Calculated properties

reactant complex of the gas-phase ligand exchange Rh(Me-amd)(CO)2 + SiH2Cl2 → RhCl(CO)2 + SiH2ClN(C(CH3)(NCH3))(CH3), singlet; Me-amd: N,N'-dimethylacetamidinate | ωB97X-D3(BJ) | Si-N bond distance (bond that forms during the reaction): 2.69 Å | Si–N Mayer BO (bond made in the reaction): 0.11
a shorted capacitor of polar (Pca21) ZrO2 (001) between W(110) electrodes, 8 cation planes thick, bcc W strained to fit the film, abrupt single-domain model, polarization counted from cubic fluorite, with 1/2 O removed for each outermost cation at its top interface, polarized away from the top interface | PBEsol on r²SCAN+rVV10 geometries (remark: the same calculation in HSE06 missed its lab check) | electron barrier Φe at the interface with negative bound polarization charge: 1.14 eV | n-type Schottky barrier with polarisation pointing towards the interface: 1.62 eV | Φp (P pointing away from the interface): 2.71 eV | hole SBH at the interface on the head side of the polarization vector: 2.24 eV
amorphous phase of In-Ga-Zn-O with 1:1:2 cation stoichiometry, O atom (neighbours Ga at 1.82 Å (which has 3 O), Zn at 1.87 Å (4 O), Zn at 1.95 Å (4 O); 3.23 Å from the defect) at an O vacancy with one H 3.4 Å away (charge 0; as H on metal; the missing O was bonded to 1 Ga and 3 Zn; the metals nearest to the vacant site are Zn at 1.8 Å, Ga at 1.8 Å, Zn at 2.9 Å, Zn at 3.4 Å and Zn at 3.4 Å) | HSE06 on r²SCAN geometries (remark: a learned potential made the glass; this form is never the stable one in HSE06) | site-projected s spin magnetisation (PAW sphere): 0.006 electrons | p spin population ρp inside the atom's PAW sphere: 0.085 electrons
(101) surface of α-cristobalite SiO2 with 4.9 Q³ silanols/nm², band of the bend of CH bonded to two C and Zr (the 6th highest in wavenumber of 6 such; 3 modes per cell) at the reacting site after the step O-SiMe3* + ZrCp(NMe2)3 → O-Zr(C5H5)(NMe2)2* + SiMe3(NMe2) (earlier: SiMe3(NMe2) binds at O-H and loses NMe2 as HNMe2), 1.6 nm² surface cell | r²SCAN+rVV10 (remark: such values missed their lab check in r2SCAN+rVV10; the product may have lower forms) | intensity-weighted band centre (harmonic): 810 cm⁻¹ | ω_harm (D in place of H): 629 cm⁻¹
tantalum(III) nitride in Fm-3m, unsupported (100) film with a thickness of 1.32 nm, made, thickness of 6 atomic planes | PBEsol on rescaled r²SCAN geometries | electronic density of states at the Fermi energy, N(EF): 0.352 states/(eV atom)
P63mc InN containing 2.0×10²¹ cm⁻³ of C_In substitutional defects (6.25% of In sites), periodic charge-neutral dopants, lattice of the undoped crystal from r2SCAN, site point group m, no spin-orbit coupling | r²SCAN (remark: not checked against measurements; the host is distorted throughout the cell) | spectral weight of the band crossing EF after unfolding: 58 % | projection of the band onto C atoms at the Fermi surface: 4.4 % | fraction of the band on the replaced host atom prior to doping, at the Fermi surface: 2.5 %
interstitial O near the interface of Al2O3 on Ge(001), 0.5 Å into the Ge from interface 2, the lower (001) face of Ge against Al2O3, bonded to 3 Ge at charge 0, bonded to 1 Al + 2 Ge at charge -2, Fermi level at the VBM of Ge, against O2 molecules | HSE06 (remark: one site in one model; includes a wider rearrangement of the stack; the defect moves or rebonds away from this site; not converged with the cell's size; not checked against measurements) | formation energy for a defect charge of -1: -0.96 eV
diffusion of W along the Σ9 (221)[1-10] symmetric tilt grain boundary of fcc Rh | RPBE (remark: the same calculation in r2SCAN missed its lab check) | energy penalty for substitutional occupancy by W relative to its most stable state there: 0.00 eV | energy of the W–vacancy pair on the Rh lattice sites above the W ground-state configuration there: 1.33 eV | energy of interstitial or interstitialcy W above the most favourable W configuration there: 1.92 eV
reaction Co(iPr-amd)2* → Co(CH3CH(CH2)NC(CH3)NCH(CH3)CH3)(iPr-amd)* + H* on Co/Si-terminated CoSi(100) precovered with 5.1 Cl per nm², 1.56 nm² cell, iPr-amd: N,N'-diisopropylacetamidinate | rev-vdW-DF2 (remark: this method missed its lab check on clean surfaces' barriers; includes a transfer of charge that depends on the cell, and is probably overstated; the surface itself rearranges; the layer rearranges into a higher form than its reference, and a lower one may exist) | ETS − EIS, with the adsorbed reactant as initial state: 1.34 eV
reaction Al(N(CH3)2)2* + ZrCpCl3* → Al(N(CH3)2)2Cl* + ZrCpCl2* on Al-terminated D023-ZrAl3(110) | harmonic transition-state theory on rev-vdW-DF2 (remark: this method missed its lab check on barriers) | base-10 logarithm of the per-site forward rate constant in s⁻¹ at 200 °C and unit coverages: 8.6 | base-10 logarithm of the per-site forward rate constant in s⁻¹ at 300 °C and unit coverages: 9.2 | base-10 logarithm of the per-site forward rate constant in s⁻¹ at 400 °C and unit coverages: 9.6 | log10 of the backward rate constant in site⁻¹ s⁻¹ at 300 °C and unit coverages: 4.7
amorphous In-Zn oxide (In:Zn = 1:2), O atom (bonded to 2 In and 2 Zn; 3.50 Å from the defect) at interstitial H (charge -1; as a hydroxyl; nearest metals Zn at 2.3 Å, Zn at 2.4 Å, In at 2.8 Å, Zn at 3.0 Å and In at 3.0 Å) | LAK on r²SCAN geometries (remark: such values missed their lab check; a learned potential made the glass; it may ionize in a larger cell; metals trap two of the electrons, and in HSE06 such forms are almost never as stable as charge +1; the sign means little, as η is near 1) | ¹⁷O quadrupole coupling constant (C_Q): 2.19 MHz
low-density amorphous InGaZnO4 (4.75 g/cm³), O atom (of those within 4 Å) whose 1s level changes most at an O vacancy holding one H (charge -1; with two electrons trapped on metals) | HSE06 on r²SCAN geometries (remark: such values missed their lab check; a learned potential made the glass; most sites may ionize in a larger cell; some sites aren't minima in HSE06; some sites include a lasting rearrangement of the glass; most sites are probably less stable than at charge +1) | average absolute quadrupolar coupling constant C_Q of O-17, 3 sites bonded to 2 In, 1 Ga and 1 Zn: 2.61 MHz
gaseous ScCl3(C2H4), name: trichloro(ethylene)scandium | G0W0@ωB97X-D3(BJ)//ωB97X-D3(BJ) (remark: not checked against measurements) | negative of the energy of occupied level 1 relative to vacuum, counted from the highest, degenerate levels grouped: 11.3 eV | negative of the energy of occupied level 2 relative to vacuum, counted from the highest, degenerate levels grouped: 11.7 eV | negative of the energy of occupied level 3 relative to vacuum, counted from the highest, degenerate levels grouped: 12.0 eV | negative of the energy of occupied level 4 relative to vacuum, counted from the highest, degenerate levels grouped: 12.5 eV | negative of the energy of occupied level 5 relative to vacuum, counted from the highest, degenerate levels grouped: 13.3 eV | negative of the energy of occupied level 6 relative to vacuum, counted from the highest, degenerate levels grouped: 14.8 eV
loss of one H atom from adsorbed PH3 to the surface, forming PH2* and H*, on Al-terminated NiAl(100) | RPBE//rev-vdW-DF2 | ETS − EIS, with the adsorbed reactant as initial state: 0.38 eV | transition-state energy relative to the gas-phase reactant: -0.09 eV
free-standing (011) slab of polar orthorhombic (Pca21) ZrO2 with 6 cation layers, polar along c, both faces bare | HSE06 on r²SCAN+rVV10 geometries (remark: not checked against measurements; it may have no barrier to the lower form; only metastable) | E_vac(P+ face) − E_vac(P− face): -1.17 eV
SiH3N(CH3)2* → N(CH3)2* + SiH3* on I-precovered, Si-terminated NbSi2(10-12) (5.2 I/nm²), supercell area of 1.53 nm² | RPBE//rev-vdW-DF2 (remark: an adsorbed state may be short-lived; the layer rearranges into a higher form than its reference, and a lower one may exist; further bonds break past the saddle; the reactant is unbound in this method, so this means little) | ETS − EIS, with the adsorbed reactant as initial state: 1.33 eV